DFT results

[DFT (PBEsol)] monoclinic Ba2LaTaO6 in C2/m, No. 12: energy of formation = -3.21 eV per atom
[MACE-MPA-0+D3(BJ) (machine-learned potential)] orthorhombic InAlS3 in Cmc21, No. 36: energy of formation = -0.93 eV per atom
[DFT (PBEsol)] monoclinic Y3ScGa2Se6 in Cm, No. 8: energy of formation = -1.34 eV per atom
[PET-MAD-S 1.6 (machine-learned potential)] tetragonal Ta3Ge2 in P4/mbm, No. 127: energy of formation = -0.34 eV per atom
[DFT (PBEsol)] orthorhombic Mg5ZnGa6 in Immm, No. 71: energy of formation = -0.11 eV per atom
[PET-OMat-S (machine-learned potential)] monoclinic BiAlTe3 in P21/m, No. 11: energy of formation = -0.27 eV per atom
[rev-vdW-DF2] monoclinic Ag2CdSiS3Te in Cm, No. 8 (remark: doubtful: it includes the strain energy of another functional's geometry): energy of formation = -0.39 eV per atom
[MACE-MPA-0 (machine-learned potential)] hexagonal La3NiInS7 in P63, No. 173 (remark: not the ground state): energy of formation = -1.52 eV per atom
[DFT (r2SCAN)] Hf2Rh6C in Fm-3m: energy of formation = -0.77 eV per atom
[hybrid DFT (HSE06)] monoclinic Ca4Cu2S5O in C2/m, No. 12 (remark: doubtful: it includes the strain energy of another functional's geometry): energy of formation = -1.56 eV per atom
[DFT (r2SCAN)] InAu2SbBi2 in R3m: energy of formation = -0.02 eV per atom
[DFT (PBEsol)] monoclinic Ca4CoNiO6 in C2/m, No. 12: energy of formation = -2.35 eV per atom
[MACE-MPA-0 (machine-learned potential)] monoclinic CoRuP2 in P21/m, No. 11: energy of formation = -0.54 eV per atom
[DFT (PBEsol)] orthorhombic SrCaGa2 in Amm2, No. 38: energy of formation = -0.44 eV per atom
[rVV10] orthorhombic TiWB2 in Amm2, No. 38 (remark: doubtful: it includes the strain energy of another functional's geometry): energy of formation = -0.71 eV per atom
[DFT (r2SCAN)] monoclinic SnGe3C in Cm, No. 8: energy of formation = 0.48 eV per atom
[DFT (PBEsol)] tetragonal LaRhSiN in P4/nmm, No. 129: energy of formation = -1.33 eV per atom
[r2SCAN-L] rhombohedral LaY3Zn3Ga in R3m, No. 160 (remark: doubtful: it includes the strain energy of another functional's geometry): energy of formation = -0.42 eV per atom
[BLYP] TaMo3Ir8Co4 in Cm (remark: doubtful: it includes the strain energy of another functional's geometry): energy of formation = -0.25 eV per atom
[DFT (LDA)] hexagonal Y3Sc3RhPb2 in P-62m, No. 189 (remark: doubtful: it includes the strain energy of another functional's geometry): energy of formation = -0.60 eV per atom
[hybrid DFT (HSE06)] scheelite-type CaMoO4: energy of formation = -2.59 eV per atom [experiment: formation enthalpy -369.5 kcal/mol (298 K)]
[DFT (PBEsol)] Mg3CdZn4O8 in C2: energy of formation = -1.83 eV per atom
[GAM] monoclinic Fe2P2O7 in P21/c, No. 14 (remark: doubtful: it includes the strain energy of another functional's geometry): energy of formation = -1.68 eV per atom
[DFT (LDA)] Ni3Bi2Te2 in C2/m (remark: doubtful: it includes the strain energy of another functional's geometry): energy of formation = -0.16 eV per atom